Calculated properties

According to r2SCAN, cleavage through a sheet of interstitial Cu in the (10-10) plane of GaN (P63mc) (wurtzite (B4), planar density of Cu: 1.51 at./nm² (1 per 4 planar primitive cells), electrically neutral cell, cut through the 1.84 Å interlayer gap, termination: Ga and N on both sides, Cu on the relaxed post-cleavage surface) (remark: may be a surface state) has an ionisation potential of the surface with Cu (vacuum level minus highest occupied level) of 4.77 eV.
According to r2SCAN, the (110) surface of ZnTe (F-43m) (19.5 Å slab, relaxed in the 1×1 cell, cut between atomic planes 2.16 Å apart, with Zn and Te outermost on both sides) (remark: may be a surface state) has an energy to raise an electron from the highest filled state to the vacuum level of 5.40 eV.
According to r2SCAN, a (211) slab of ScN (Fm-3m) (slab thickness 15.6 Å, stepped termination, in-plane cell 6.36 Å × 7.79 Å) (remark: may depend on the slab's thickness; may be a surface state) has an energy to raise an electron from the highest filled state to the vacuum level of 3.65 eV.